Calculated properties

We ran transition-state theory on r2SCAN+rVV10 on tetrakis(dimethylamido)hafnium adsorbed on a full inhibitor layer of aniline (bound by aniline → aniline*; 0.9 per nm²) on F-terminated amorphous Al2O3 (7.2 F nm⁻²) (1.11 nm² supercell, gas pressure 10 Pa) (remark: not checked against measurements; one patch of a glass that a learned potential made; the slab has a lower form; with estimated vibrations) and found that its log10 of the equilibrium fractional coverage by the intact molecule, ignoring reactions (250 °C) is -2.1.
When dichlorobis(cyclopentadienyl)hafnium adsorbed on a full inhibitor layer of aniline (bound by aniline → C6H6N* + ½ H2; 2.7 per nm²) on clean (110) facet of W (1.48 nm² supercell, gas pressure 10 Pa) is calculated with transition-state theory on r2SCAN+rVV10 (remark: not checked against measurements; with estimated vibrations), the log10 of the equilibrium fractional coverage by the intact molecule, ignoring reactions (250 °C) is -5.8.
When bis(acetylacetonato)dicarbonylruthenium adsorbed on a full inhibitor layer of aniline (bound by aniline → C6H6N* + ½ H2; 4.5 per nm²), less one molecule per cell, on clean TiN(100) surface (1.78 nm² supercell, gas pressure 10 Pa) is calculated with transition-state theory on rev-vdW-DF2//r2SCAN+rVV10 (remark: not checked against measurements; with estimated vibrations), the log10 of the equilibrium fractional coverage by the intact molecule, ignoring reactions (250 °C) is -9.6.
We ran transition-state theory on rev-vdW-DF2//r2SCAN+rVV10 on H2 adsorbed on a full inhibitor layer of butyltrihydroxysilane (bound by Si(nBu)(OH)3 + H* → SiC4H11O2* + H2O; 2.8 per nm²) on amorphous SiO2 with 4.1 OH per nm² (1.45 nm² cell, gas at 10 Pa) (remark: r2SCAN+rVV10 missed its lab check on layers' densities and losses; one patch of a glass that a learned potential made; the slab has a lower form) and found that its log10 of the equilibrium fractional coverage by the intact molecule, ignoring reactions (250 °C) is -7.4.
When H2O adsorbed on a full inhibitor layer of (dimethylamino)trimethylsilane (bound by SiMe3(NMe2) + H* → SiC3H9* + C2H7N; 2.8 per nm²) on wurtzite CoO(0001) with 5.7 bridging OH per nm² (a model of native cobalt oxide) (1.40 nm² supercell, gas pressure 10 Pa) is calculated with transition-state theory on rev-vdW-DF2//r2SCAN+rVV10 (remark: r2SCAN+rVV10 missed its lab check on layers' densities and losses; includes a rearrangement of the surface; this method nearly closes the oxide's gap), the log10 of the equilibrium fractional coverage by the intact molecule, ignoring reactions (250 °C) is -8.8.
We ran transition-state theory on ωB97M-V//r2SCAN+rVV10 on (cyclopentadienyl)tris(dimethylamido)hafnium adsorbed on amorphous InGaZnO4 film surface with an areal OH density of 6.9/nm² (1.16 nm² supercell, gas pressure 10 Pa) (remark: not checked against measurements; one patch of a glass that a learned potential made; the slab has a lower form) and found that its log10 of the equilibrium fractional coverage by the intact molecule, ignoring reactions (250 °C) is 0.0.
When HfCl4 adsorbed on a full inhibitor layer of bis(dimethylamino)dimethylsilane (bound by SiMe2(NMe2)2 → SiC4H12N* + C2H6N*; 1.3 per nm²) on bare cubic TaN(100), distorted (1.54 nm² cell, gas at 10 Pa) is calculated with transition-state theory on optB88-vdW//r2SCAN+rVV10 (remark: not checked against measurements; its electronic state is in doubt; the ideal slab's distortion is peculiar to this cell; with estimated vibrations), the log10 of the equilibrium fractional coverage by the intact molecule, ignoring reactions (250 °C) is -0.5.
We ran transition-state theory on ωB97M-V//r2SCAN+rVV10 on diethylzinc adsorbed on a full inhibitor layer of aniline (bound by aniline + OH* → C6H6N* + H2O; 4.2 per nm²), less one molecule per cell, on amorphous HfO2 with 6.7 OH per nm² (1.19 nm² cell, gas at 10 Pa) (remark: not checked against measurements; one patch of a glass that a learned potential made; with estimated vibrations) and found that its log10 of the equilibrium fractional coverage by the intact molecule, ignoring reactions (250 °C) is -5.2.
We ran transition-state theory on optB88-vdW//r2SCAN+rVV10 on (cyclopentadienyl)tris(dimethylamido)hafnium adsorbed on a full inhibitor layer of octylphosphonic acid (bound by OctPO3H2 → PC8H18O3* + ½ H2; 5.4 per nm²) on clean (111) facet of Cu (1.48 nm² supercell, gas pressure 10 Pa) (remark: not checked against measurements; with estimated vibrations) and found that its log10 of the equilibrium fractional coverage by the intact molecule, ignoring reactions (250 °C) is -8.6.
We ran transition-state theory on optB88-vdW//r2SCAN+rVV10 on H2 adsorbed on amorphous MoO3 with 4.1 OH per nm² (a model of molybdenum's native oxide), carrying the product of O-H* + Mo(NMe2)4 → O-Mo(NMe2)3* + HNMe2 (1.46 nm² supercell, gas pressure 10 Pa) (remark: not checked against measurements; includes a rearrangement of the surface; its electronic state is in doubt; one patch of a glass that a learned potential made; the precursor's own reaction is doubtful) and found that its log10 of the equilibrium fractional coverage by the intact molecule, ignoring reactions (250 °C) is -9.7.
When H2 adsorbed on amorphous WO3 with 4.1 OH per nm² (a model of tungsten's native oxide), carrying the product of O-H* + Mo(MeCp)(CO)2(NO) → O-Mo(CO)2(NO)* + MeCpH (1.46 nm² supercell, gas pressure 10 Pa) is calculated with transition-state theory on r2SCAN+rVV10 (remark: not checked against measurements; includes a rearrangement of the surface; one patch of a glass that a learned potential made; the precursor's own reaction is doubtful), the log10 of the equilibrium fractional coverage by the intact molecule, ignoring reactions (250 °C) is -8.0.
When trimethoxy(propyl)silane adsorbed on β-Si3N4(0001) slab carrying 6.0 OH and 6.0 NH surface groups per nm² (1.50 nm² supercell, gas pressure 10 Pa) is calculated with transition-state theory on HSE06-D3(BJ)//r2SCAN+rVV10 (remark: not checked against measurements; the slab has a lower form), the log10 of the equilibrium fractional coverage by the intact molecule, ignoring reactions (250 °C) is -6.1.
We ran transition-state theory on optB88-vdW//r2SCAN+rVV10 on HfCl4 adsorbed on a full inhibitor layer of butylphosphonic acid (bound by BuPO3H2 → PC4H10O3* + ½ H2; 4.8 per nm²) on clean (111) facet of Pt (1.67 nm² supercell, gas pressure 10 Pa) (remark: not checked against measurements; with estimated vibrations) and found that its log10 of the equilibrium fractional coverage by the intact molecule, ignoring reactions (250 °C) is -4.5.
When tricarbonyl(trimethylenemethane)ruthenium adsorbed on a full inhibitor layer of octylphosphonic acid (bound by OctPO3H2 → PC8H18O3* + ½ H2; 5.7 per nm²), less one molecule per cell, on bare Ru(0001) (1.57 nm² cell, gas at 10 Pa) is calculated with transition-state theory on optB88-vdW//r2SCAN+rVV10 (remark: not checked against measurements; the reference layer relaxed to a lower form; with estimated vibrations), the log10 of the equilibrium fractional coverage by the intact molecule, ignoring reactions (250 °C) is -6.4.
When tetrakis(dimethylamido)hafnium adsorbed on a full inhibitor layer of aniline (bound by aniline → C6H6N* + ½ H2; 3.0 per nm²), less one molecule per cell, on clean (111) facet of Rh (0.99 nm² supercell, gas pressure 10 Pa) is calculated with transition-state theory on r2SCAN+rVV10 (remark: not checked against measurements; r2SCAN+rVV10's magnetism here may be an artefact; with estimated vibrations), the log10 of the equilibrium fractional coverage by the intact molecule, ignoring reactions (250 °C) is -5.1.
When H2 adsorbed on Cu2O(100) surface with 5.6 bridging OH per nm² (a model of copper's native oxide), on which O-H* + MoOCl4 has given O-MoOCl3* + HCl, carrying that product (1.43 nm² supercell, gas pressure 10 Pa) is calculated with transition-state theory on r2SCAN+rVV10 (remark: not checked against measurements; the precursor's own reaction is doubtful), the log10 of the equilibrium fractional coverage by the intact molecule, ignoring reactions (250 °C) is -7.0.
When H2 adsorbed on hydroxylated monoclinic ZrO2(-111), with 4.5 bridging OH per nm², carrying the product of O-H* + Mo(NtBu)2(NMe2)2 → O-Mo(NtBu)2(NMe2)* + HNMe2 (1.33 nm² supercell, gas pressure 10 Pa) is calculated with transition-state theory on HSE06-D3(BJ)//r2SCAN+rVV10 (remark: not checked against measurements), the log10 of the equilibrium fractional coverage by the intact molecule, ignoring reactions (250 °C) is -7.5.